Task: estimate the EAM (force field) result for the (100) surface of CoPt3Ni2 in C2/m (6.5 Å film).
Answer: γ_surf 2.36 J m-2

Q: What does HSE06 give for the (0001) rhombohedral Ni6Ga8Al surface in R-3 (9.7 Å thick) (remark: doubtful: it includes the strain energy of another functional's geometry)?
A: The γ_surf is 1.59 J m-2.

Q: What does HSE06 give for the (010) surface of Sr3In4Al2 in C2/m (4.9 Å film) (remark: doubtful: it includes the strain energy of another functional's geometry)?
A: The γ_surf is 0.73 J m-2.

Task: estimate the PBEsol result for the (110) orthorhombic Fe5CoPt4 surface in Pmmm (4.3 Å thick).
Answer: γ_surf 2.09 J m-2

Q: What does PET-OMat-S (machine-learned potential) give for the (10-10) surface of Fe2Co3Ge in P-3m1 (10.3 Å film)?
A: The γ_surf is 2.23 J m-2.

Task: estimate the r2SCAN+SOC result for the (110) tetragonal Ti2NbRh3 surface in P4/mmm (4.1 Å thick) (remark: doubtful: it includes the strain energy of another functional's geometry).
Answer: γ_surf 2.13 J m-2

Q: What does HSE06 give for the (001) surface of CsF2 in I4/mmm (14.2 Å film) (remark: doubtful: it includes the strain energy of another functional's geometry)?
A: The γ_surf is -0.05 J m-2.

Q: What does LDA give for the (010) monoclinic ordered Ga0.5Al1.5NP surface in Cm (5.2 Å thick) (remark: doubtful: it includes the strain energy of another functional's geometry)?
A: The γ_surf is 0.98 J m-2.

Task: estimate the r2SCAN result for the (11-20) trigonal Mn2SnF6 surface in P-31m (8.3 Å thick).
Answer: γ_surf 0.32 J m-2

Q: What does PBEsol give for the (110) cubic NbNiSn surface in F-43m (12.6 Å thick)?
A: The γ_surf is 1.56 J m-2.

Q: What does optB88-vdW give for the (11-20) trigonal AgAlSe2 surface in P3m1 (3.7 Å thick) (remark: doubtful: it includes the strain energy of another functional's geometry)?
A: The γ_surf is 0.16 J m-2.

Q: What does r2SCAN give for the (100) tetragonal BaPb2F5I surface in P4/nmm (12.0 Å thick) (remark: doubtful: it includes the strain energy of another functional's geometry)?
A: The γ_surf is 0.53 J m-2.

Task: estimate the r2SCAN result for the (010) monoclinic Ca2MnBiO6 surface in C2/m (5.6 Å thick) (remark: not the ground state).
Answer: γ_surf 0.69 J m-2

Task: estimate the SevenNet-0 (machine-learned potential) result for the (100) surface of Sr2Zr2Sb2OF2 in I4/mmm (6.5 Å film).
Answer: γ_surf 0.70 J m-2

Task: estimate the PBEsol+D3(BJ) result for the (100) tetragonal SrAu2Zn2 surface in I4/mmm (8.4 Å thick) (remark: doubtful: it includes the strain energy of another functional's geometry).
Answer: γ_surf 1.47 J m-2

Task: estimate the HSE06 result for the (10-10) trigonal Y3PTe2 surface in P-3m1 (3.6 Å thick) (remark: doubtful: it includes the strain energy of another functional's geometry).
Answer: γ_surf 0.95 J m-2